Calculated properties

Within r2SCAN+U, Mn5Ti3O16 in Cm is found to have a formation energy relative to the convex hull of 86 meV/atom and a ρ_calc of 4.42 g cm⁻³.
CsCeHgBr6 in P312 was studied in r2SCAN+rVV10 shifted to the HSE06 gap, where its direct absorption onset at α = 1 μm⁻¹ equals 5.22 eV, its calculated onset energy in excess of the band gap Eg equals 2.09 eV, its direct absorption onset at α = 10 μm⁻¹ equals 5.67 eV, its α at 589 nm (direct transitions only) equals 0.00 per μm and its ideal PCE at 0.5 μm absorber thickness (direct transitions only) equals 0.1 %.
Within r2SCAN+rVV10, Ba6Sb2PCl3 in C2/m is found to have a calculated smallest direct gap of 1.13 eV and a calculated band gap in the presence of spin-orbit coupling of 1.01 eV.
Within r2SCAN+rVV10 shifted to the HSE06 gap, Y2GeCl2 in P-3m1 is found to have a static refractive index n(0) of 3.30, an optical permittivity ε_opt of 10.9, a n at 589 nm of 2.24, a long-wavelength birefringence of 0.945, an optical birefringence at 589 nm of 1.127 and a direct absorption onset at α = 1 μm⁻¹ of 0.99 eV.